formula; space group; functional; remark; heat of formation [eV/atom]; experiment
VTiCN; R3m, No. 160; GGA-PBEsol; -; -1.18; -
ordered CaHf0.75Zr0.25S3; Pm, No. 6; MACE-MPA-0 (machine-learned potential); -; -1.75; -
Ca8P2SbAsI4; P-1, No. 2; PBE+D3(BJ); -; -1.56; -
ordered Mn2RuSi0.25Ge0.75; P-43m, No. 215; GGA-PBEsol; doubtful; -0.24; -
CoNiGeSi; P21, No. 4; GGA-PBEsol; doubtful: it includes the strain energy of another functional's geometry; -0.42; -
Fe2Co2PtNi; P4/mmm, No. 123; GGA-PBE; -; -0.02; -
WC-type NbN; P-6m2; PET-OMAD-S (machine-learned potential); -; -1.35; NbN (hexagonal): formation enthalpy = -56.8 kcal/mol
BiSbCl8; Immm, No. 71; DFT-LDA; -; -0.94; -
ordered Cd0.5Zn0.5S; P3m1, No. 156; PET-OMAD-S (machine-learned potential); -; -0.70; -
thiogallate-type cadmium aluminum selenide; -; PBEsol+D3; -; -0.78; -
Na3LiH4; Pm-3m; r²SCAN; -; -0.29; -
Cu3In2AlO6; C2/m, No. 12; DFT-LDA; doubtful: it includes the strain energy of another functional's geometry; -1.59; -
NiTi; P21/m; PET-OMat-S (machine-learned potential); -; -0.40; NiTi (B2, Pm-3m): formation enthalpy = -67 kJ/mol
ordered Zr0.5Ti0.5N; Pmmn, No. 59; WC; doubtful: it includes the strain energy of another functional's geometry; -1.89; -
Fe3C2; I4/mmm, No. 139; SevenNet-l3i5 (machine-learned potential); doubtful: it relaxed to a cell whose proportions differ from the given one's by over 8%; 0.18; -
Ga4PSb3; Cm; GGA-PBEsol; -; -0.15; -
Ba3CdO4; Pm-3m; GGA-PBE; -; -2.01; -
TaTiRu2; P4/mmm; PET-OMAD-S (machine-learned potential); -; -0.54; -
Zr2CN; P4/mmm; GGA-PBE; doubtful: it includes the strain energy of another functional's geometry; -1.39; -
Hf3Zr3O2; P321; MACE-MPA-0 (machine-learned potential); -; -1.44; -
ordered SnSe1.75S0.25; R3m, No. 160; PET-OMAD-S (machine-learned potential); -; -0.36; -
HfZrNbS6; Cm; PBE+D3(BJ); -; -1.48; -
WVS2Te2; P-6m2; DFT-LDA; doubtful: it includes the strain energy of another functional's geometry; -0.57; -
Mg3Zn2O5; I4/mmm; GGA-PBE; doubtful: it includes the strain energy of another functional's geometry; -2.15; -
ZrCuSiAs; P4/nmm; SevenNet-l3i5 (machine-learned potential); -; -0.61; -
ordered Mg0.5Zn0.5S0.5Se0.5; P3m1, No. 156; RPBE; doubtful: it includes the strain energy of another functional's geometry; -1.01; -
GaAlIn3Sb5; Cm; PBE+D4; -; -0.07; -
LaSbTe; P4/nmm, No. 129; PET-OMAD-S (machine-learned potential); -; -1.14; -
TiGeSi2C2Sn2; P3m1; GGA-PBE; -; 0.56; -
CuNiRh4S8; F-43m, No. 216; r²SCAN; doubtful: it includes the strain energy of another functional's geometry; -0.58; -
ordered W0.5Mo0.5S2; Cm, No. 8; GGA-PBE; doubtful: it includes the strain energy of another functional's geometry; -0.88; -
Hf2SnSiO8; I-4m2; GGA-PBE; doubtful: it includes the strain energy of another functional's geometry; -2.67; -